wurtzite ZnO with 50% Mg on the cation sublattice, +1% biaxially strained (0001) film, disorder represented by a single Zn24Mg24O48 SQS, concerted polarization flip through the flat-layered hexagonal structure by DFT (LDA) → spontaneous polarization (half the charge switched along c) 77.6 μC/cm²
amorphous Al2O3 with 7.2 OH per 100 Å² of surface, reaction O-[C4H12NSi]* + Mo(NMe2)4 → O-Mo(NMe2)3* + [C4H12NSi]NMe2 (Mo(NMe2)4 = tetrakis(dimethylamido)molybdenum) at a full inhibitor layer of bis(dimethylamino)dimethylsilane (bound by SiMe2(NMe2)2 + H* → SiC4H12N* + C2H7N; 1.8 per nm²), cell footprint 1.11 nm² by optB88-vdW//r²SCAN+rVV10 (remark: not checked against measurements; its electronic state is in doubt; one patch of a glass that a learned potential made; the slab has a lower form) → reaction energy (from the separated reactants to the adsorbed products) 1.03 eV
reaction SiClOC(CH3)(CHC(CH3)(O))* → acac* + SiCl* on Ni/Si-terminated NiSi(010) (axes b < a < c), acac: acetylacetonate by rev-vdW-DF2 (remark: not checked against measurements) → reaction energy (each species adsorbed separately) -0.24 eV
H_i point defect near the interface of a-Al2O3 on a-InGa3Zn2O8, host a-Al2O3, depth from interface 1: 2.6 Å, bonded neighbors: 1 O at q = +1, 1 Al at q = -1 by hybrid DFT (HSE06) (remark: one site in one model; this method missed its lab check) → isotropic H-1 hyperfine coupling of the atom with the most spin (charge state 0) 840.7 MHz
an isolated pair of neutral He and S atoms, lowest electronic state found, relative to the separate atoms by scalar-relativistic PBE0 (remark: not checked against measurements) → interaction energy (0.05 Å apart) 6613.7 eV, interaction energy (0.07 Å apart) 4238.7 eV, interaction energy (0.1 Å apart) 2536.3 eV, interaction energy (0.125 Å apart) 1787.6 eV, interaction energy (0.15 Å apart) 1321.0 eV, interaction energy (0.2 Å apart) 800.3 eV
CH3N(CH)CH2CH2N(CH2)CH3 adsorbed on Al/Co-terminated CoAl(110) by rev-vdW-DF2 (remark: this method missed its lab check; some starts fell apart, so it may be short-lived) → formation energy (against CH4(g), NH3(g) and H2(g)) 5.47 eV
RhSi (P2_13, cubic), N_i by r²SCAN + defect scattering theory (remark: not checked against measurements; only the initial slope, as a whole at.% may add far less; may not be converged with the cell's size) → residual resistivity in the dilute limit 449 μΩ cm per at.%
atomic O adsorbed on Si-terminated C54-TiSi2(111) by rev-vdW-DF2 → shortest bond from adsorbate O to surface Si 1.64 Å, shortest bond from adsorbate O to surface Ti 1.92 Å
one extra K atom in porous carbon-doped silicon oxide (SiCOH) with two methyl groups for each three Si, E_F = E_g/2 above the VBM by r²SCAN+rVV10 on r²SCAN geometries (remark: not checked against measurements; the glass is a bond-switching model) → most stable charge state 1 e
indium gallium oxide (amorphous, 3 In per 1 Ga), O atom (bonded to 3 In at 2.02 to 2.09 Å), non-defective cell, melt-quench realization 1 by DFT (r2SCAN) (remark: such values missed their lab check; a learned potential made the glass) → quadrupole coupling C_Q of ¹⁷O 4.48 MHz, field-gradient asymmetry η 0.51
gas-phase dissociative ionization e⁻ + GeH(NMe2)2 → Ge(NMe2)2 + H⁺ + 2 e⁻ by r²SCAN-D4//ωB97X-D3(BJ) (remark: not checked against measurements) → thermochemical threshold energy at 0 K 15.05 eV
Se + Hf system (two neutral atoms in free space), lowest state identified, spin-unrestricted SCF by scalar-relativistic r²SCAN → expectation value of S² (0.8 Å apart) 0.00, expectation value of S² (0.9 Å apart) 2.00, expectation value of S² (1 Å apart) 2.00, expectation value of S² (1.1 Å apart) 2.19, expectation value of S² (1.2 Å apart) 2.43, expectation value of S² (1.3 Å apart) 6.01
S substituting for Al at the metastable form of the coincidence interface of Al-terminated θ-CuAl2(001) with Ta-terminated WC-type TaN(0001), A = 1.08 nm² per solute, coincidence lattice of 3:15 surface meshes, azimuthal rotation 15°, TaN strained by 0.1% and -3.7% by DFT-PBEsol (remark: not checked against measurements; an idealized interface, with no sites tried inside the TaN; the clean interface may be only metastable) → segregation energy from a substitutional site in bulk CuAl2 (negative if bound) (most stable site) -1.05 eV
slab model of the monoclinic ZrO2 (100) surface (P21/c, free-standing, 6 cation layers), 1 O removed per 28 Å² of each surface, with 2 Cl added in place of each by HSE06 on r²SCAN+rVV10 geometries (remark: this method missed its lab check; the k-mesh can miss a band edge) → ionisation energy (from the bulk band edge, mean of both faces) 9.66 eV
C-doped polar orthorhombic HfO2 (Pca2₁) with C on 6.25% of cation sites, zero external stress, single Hf30C2O64 SQS cell, concerted ferroelectric switching by O migration across the cation layers via Pbcm by HSE06 on r²SCAN+rVV10 geometries → computed band gap (at the transition state) 5.1 eV
gas-phase dissociative electron attachment e⁻ + iPr-amd → (CH3)2CHNC(CH3)NC(CH3)2 + H⁻, parent molecule: the neutral radical of the N,N'-diisopropylacetamidinato ligand by ωB97M-V//ωB97X-D3(BJ) (remark: not checked against measurements) → thermochemical threshold energy at 0 K 0.55 eV
NH2/NH-terminated β-Si3N4(0001) (6.0 and 6.0 nm⁻², respectively), reaction N-H* + AlMe2(OiPr) → N-AlMe2* + iPrOH (first ligand exchange), calculated in a cell of 1.50 square nanometers by transition-state theory on r²SCAN+rVV10 (remark: this method missed its lab check on barriers; the products lie above the transition state) → log10 of the rate constant of crossing the barrier in s⁻¹ (from the adsorbed state, 100 °C) -1.1, log10 of the rate constant of crossing the barrier in s⁻¹ (from the adsorbed state, 200 °C) 1.8, log10 of the rate constant of crossing the barrier in s⁻¹ (from the adsorbed state, 300 °C) 3.7, log10 of the rate constant of crossing the barrier in s⁻¹ (from the adsorbed state, 400 °C) 5.1
indium gallium oxide (amorphous, 1 In per 2 Ga), O atom (neighbours Ga at 1.86 Å (which has 3 O), Ga at 1.88 Å (4 O), In at 2.25 Å (6 O); 2.88 Å from the defect) at an O vacancy (charge +1; the missing O was bonded to 1 In and 2 Ga; nearest metals Ga at 1.8 Å, Ga at 1.9 Å, In at 2.0 Å, Ga at 3.0 Å and Ga at 3.3 Å) by HSE06 on r²SCAN geometries (remark: not checked against measurements; a learned potential made the glass; this form is never the stable one in HSE06) → isotropic ¹⁷O hyperfine coupling -61.0 MHz, principal ¹⁷O hyperfine value (smallest in size) -51.3 MHz, principal ¹⁷O hyperfine value (middle in size) -51.7 MHz, principal ¹⁷O hyperfine value (largest in size) -80.1 MHz
bond scission of adsorbed CHCHCHCHC that gives CHCCHCHC* and H* on tungsten (110) by harmonic transition-state theory on optB88-vdW//rev-vdW-DF2 (remark: the same calculation in rev-vdW-DF2 missed its lab check on barriers) → log10 of the forward rate constant in s⁻¹ (200 °C) 9.9, log10 of the forward rate constant in s⁻¹ (300 °C) 10.4, log10 of the forward rate constant in s⁻¹ (400 °C) 10.8, log10 of the backward rate constant in s⁻¹ (300 °C, per site at unit coverages) 2.8
gas-phase dissociation SnH2(NHMe2) → SnH2 + HNMe2 by PBE0-D3(BJ)//ωB97X-D3(BJ) (remark: not checked against measurements) → bond dissociation energy at 0 K 1.07 eV
zinc blende BP (F-43m, cubic), Cr_B by DFT (r2SCAN) (remark: this charge state isn't settled) → distance from the Cr atom to its nearest neighbour, P (charge -1) 2.09 Å, displacement of the Cr atom from the lattice site (charge -1) 0.01 Å
the gas-phase silylation GeCl4 + SiH4 → GeCl3SiH3 + HCl by transition-state theory with Eckart tunneling on PW6B95-D3(BJ)//ωB97X-D3(BJ) (remark: not checked against measurements) → log10 of the rate constant in cm³ molecule⁻¹ s⁻¹ (100 °C, high-pressure limit) -44.5, log10 of the rate constant in cm³ molecule⁻¹ s⁻¹ (200 °C, high-pressure limit) -37.7, log10 of the rate constant in cm³ molecule⁻¹ s⁻¹ (300 °C, high-pressure limit) -33.2, log10 of the rate constant in cm³ molecule⁻¹ s⁻¹ (400 °C, high-pressure limit) -30.0
Al(CH3CH(CH2)CH3)Cl2 adsorbed on Al/Ni-terminated NiAl(110) by optB88-vdW//rev-vdW-DF2 (remark: the same calculation in rev-vdW-DF2 missed its lab check on binding energies) → harmonic free energy of adsorption at 10 Pa (200 °C) -0.48 eV, harmonic free energy of adsorption at 10 Pa (300 °C) -0.19 eV, harmonic free energy of adsorption at 10 Pa (400 °C) 0.09 eV
gas-phase reaction B(OEt)3 + H2O → B(OH)(OEt)2 + EtOH by PBE0-D3(BJ) (remark: not checked against measurements; the barrier from the reactants' complex may be much higher) → activation enthalpy at 298 K (one step, from separated reactants) 84.5 kJ/mol, activation entropy at 298 K and 1 bar (one step, from separated reactants) -153 J/(mol K)
Zn/Ge co-substituted wurtzite AlN with cation-site fractions of 8.33% Zn and 8.33% Ge, cell and ions relaxed to zero stress, single Al40Zn4Ge4N48 SQS cell by hybrid DFT (HSE06) → static permittivity perpendicular to c (at fixed strain) 8.13, static permittivity along c (at fixed strain) 9.55
Cu(111) with adsorbed SiCH3 by RPBE//rev-vdW-DF2 (remark: the same calculation in rev-vdW-DF2 missed its lab check) → formation energy (against CH4(g), SiH4(g) and H2(g)) 0.55 eV
zinc blende GaAs, Ag_Ga, charge state -2 by DFT (r2SCAN) → displacement of Ag from the lattice site 0.00 Å
dried a-SiO2 slab with a free OH coverage of 1.4 nm⁻² and strained Si exposed at the surface, Cl atom (bonded to Mo; Cl-Mo 2.24 Å) of intact adsorbed MoOCl4, at a coverage of 0.69/nm² by HSE06 ΔSCF on r²SCAN+rVV10 geometries (remark: not checked against measurements; one small patch, and a learned potential made the glass; the surface is metastable, as it has a lower form; at best metastable, as a reacted form is lower; less sure, as electrons probably drifted into a level that the hole pulls down) → core-level Cl 2p3/2 binding-energy shift (relative to Cl bonded to Mo in gaseous MoOCl4) 0.29 eV
bare monoclinic-phase HfO2 (-111) substrate, C atom (bonded to 2 C and N) of intact adsorbed aniline, at a coverage of 0.76/nm² by PBEsol ΔSCF on r²SCAN+rVV10 geometries (remark: its lab check passed, but had no case like this) → core-level C 1s binding energy (from the vacuum level of the adsorbate-free surface, calibrated to one measured line) 291.31 eV
pristine Mo(110), dicarbonyl(methylcyclopentadienyl)(nitrosyl)molybdenum adsorbed on a full inhibitor layer of acetylacetone (enol) (bound by Hacac → C5H7O2* + ½ H2; 3.3 per nm²), 1.54 nm² surface unit cell, gas-phase pressure of 10 Pa by transition-state theory on optB88-vdW//r²SCAN+rVV10 (remark: not checked against measurements; with estimated vibrations) → log10 of the equilibrium fractional coverage by the intact molecule, ignoring reactions (250 °C) -7.4
MFM capacitor at 0 V (ferroelectric: tetragonal P4mm BaTiO3 (001), both electrodes: Pd (001)), 17 cation planes thick, ending in BaO, fcc Pd strained to fit the film, abrupt single-domain model by spin-polarized r²SCAN+rVV10 on geometries relaxed without spin (remark: the same calculation in HSE06 missed its lab check) → electron barrier (interface that the polarization points away from) 1.25 eV, electron barrier (interface that the polarization points toward) 0.92 eV, hole barrier (interface that the polarization points away from) 0.97 eV, hole barrier (interface that the polarization points toward) 1.30 eV
Co monomer on Ta(110) with a quarter of the first-layer atoms replaced by In by transition-state theory on RPBE with r²SCAN+rVV10's prefactor (remark: not checked against measurements; functionals disagree on its spin; the added element's arrangement is assumed; the prefactor is assumed, and may be tenfold off) → rate per path of exchange with a surface atom (25 °C) 0.72 s⁻¹, rate per path of exchange with a surface atom (100 °C) 260 s⁻¹, rate per path of exchange with a surface atom (250 °C) 210000 s⁻¹, rate per path of exchange with a surface atom (400 °C) 8.6e+06 s⁻¹